- monoclinic CaMg₃Au in P2₁/m, No. 11: r²SCAN dNN(Mg–Au) 2.74 Å, dNN(Ca–Au) 3.02 Å
- IrCu2Zn6 in P-3m1: r²SCAN Zn–Zn nearest-neighbor distance 2.48 Å, dNN(Cu–Zn) 2.51 Å, dNN(Ir–Zn) 2.58 Å
- monoclinic Mg₁₇IrAl₁₁ in Cm, No. 8: r²SCAN dNN(Ir–Al) 2.51 Å, Al–Al nearest-neighbor distance 2.65 Å, dNN(Mg–Ir) 2.77 Å, dNN(Mg–Al) 2.83 Å, Mg–Mg nearest-neighbor distance 2.94 Å
- rhombohedral Y₂Zn₁₅Al₂ in R3̄m, No. 166: r²SCAN Zn–Zn nearest-neighbor distance 2.52 Å, Al–Al nearest-neighbor distance 2.59 Å, dNN(Y–Al) 3.07 Å
- orthorhombic Y₂Au₂Si₃ in Cmcm, No. 63: r²SCAN Si–Si nearest-neighbor distance 2.31 Å, dNN(Au–Si) 2.47 Å, dNN(Y–Si) 3.00 Å
- orthorhombic Bi₂WO₆ in Cmc2₁, No. 36: r²SCAN dNN(W–O) 1.79 Å, dNN(Bi–O) 2.18 Å
- rhombohedral Ca₃Ni₈Zn in R3m, No. 160: r²SCAN Ni–Ni nearest-neighbor distance 2.41 Å, dNN(Ca–Ni) 2.77 Å, dNN(Ni–Zn) 2.78 Å
- tetragonal Sc₅Ir₄Pd in P4/mmm, No. 123: r²SCAN dNN(Sc–Ir) 2.76 Å, dNN(Sc–Pd) 2.87 Å